Calculated properties

DFT-PBEsol gives Ge1 Hf1 N4 Si1 (No. 6) a mean bond length at the Si site for 4-fold coordination of 1.783 Å and a mean bond length at the Hf site for 4-fold coordination of 2.044 Å.
DFT-PBEsol predicts that HfSi2O6 (C2) has a mean bond length at the Si site for 4-fold coordination of 1.630 Å.
DFT (r2SCAN) gives SnSiO4 (Pc) a mean bond length at the Si site for 4-fold coordination of 1.620 Å.
DFT-PBE predicts that ordered GeSn1.5Si0.5N4 (No. 8) has a mean bond length at the Si site for 4-fold coordination of 1.950 Å and a mean bond length at the Sn site for 4-fold coordination of 2.119 Å.
DFT-PBEsol gives Ge2 Hf3 N8 Si1 (No. 6) a mean bond length at the Si site for 4-fold coordination of 1.804 Å and a mean bond length at the Hf site for 4-fold coordination of 2.025 Å.
DFT-PBEsol predicts that ordered Ge0.375Sn0.375Si0.25 (No. 8) has a mean bond length at the Si site for 4-fold coordination of 2.542 Å and a mean bond length at the Sn site for 4-fold coordination of 2.610 Å.